| Crystal | Case | Method | Remark | EA [eV] |
|---|---|---|---|---|
| InTe | sheet | PBEsol | - | 3.87 |
| Sb4SSeTe4 | two-dimensional (2D) nanosheet, εxx = +2%, other strain components zero, x ∥ shortest lattice vector | PBEsol | doubtful | 4.26 |
| ordered SnSe0.5Te0.5 | two-dimensional (2D) nanosheet | HSE06 | - | 3.21 |
| BiSb3SeTe5 | sheet, +4% uniaxial strain in its plane, at right angles to a shortest lattice vector | LDA | doubtful | 4.84 |
| tin dioxide | two-dimensional (2D) nanosheet | optB88-vdW | - | 6.52 |
| WMoS3Te | two-dimensional (2D) nanosheet, +0.8% in-plane biaxial strain | optB88-vdW | doubtful | 4.86 |
| lead iodide | two-dimensional (2D) nanosheet, +1% in-plane biaxial strain | LDA | - | 4.04 |
| aluminum monoselenide | two-dimensional (2D) nanosheet, +2% in-plane biaxial strain | r2SCAN | - | 3.77 |
| SnS2 | sheet | PBEsol | - | 5.23 |
| Ge2Bi2Se5 | sheet | r2SCAN | - | 4.76 |
| GaB3N2P2 | two-dimensional (2D) nanosheet | LDA | doubtful | 3.86 |
| ScGeBiTe4 | sheet, +1.5% biaxial strain in its plane | HSEsol | doubtful | 5.13 |
| As5P | two-dimensional (2D) nanosheet | r2SCAN | doubtful: it relaxed to a cell whose proportions differ from the given one's by over 8% | 3.79 |
| ZrSnSSe3 | sheet, -1% uniaxial strain in its plane, at right angles to a shortest lattice vector | HSE06 | - | 5.92 |
| ordered InTe0.5Se0.5 | two-dimensional (2D) nanosheet | r2SCAN | doubtful | 4.39 |
| Sn2GeSe6 | two-dimensional (2D) nanosheet, +1% in-plane biaxial strain | PBEsol | - | 5.51 |
| neptunium triiodide | two-dimensional (2D) nanosheet | HSE06 | - | 3.64 |
| WMoO6 | sheet, +1% biaxial strain in its plane | PBE0@PBE | doubtful | 6.57 |
| InSiTe3 | two-dimensional (2D) nanosheet | PBEsol | - | 4.37 |
| titanium trichloride | two-dimensional (2D) nanosheet | r2SCAN | - | 5.10 |
| Sn2HfS6 | two-dimensional (2D) nanosheet, constrained to the Sn2PtS6 lattice | r2SCAN | - | 5.45 |
| AsTeCl | two-dimensional (2D) nanosheet | HSE06 | doubtful | 3.56 |
| WMoS3Se | sheet, +2% uniaxial strain in its plane, at right angles to a shortest lattice vector, other dimensions held | HISS | doubtful | 4.43 |
| americium oxychloride | two-dimensional (2D) nanosheet | HSE06 | doubtful | 4.39 |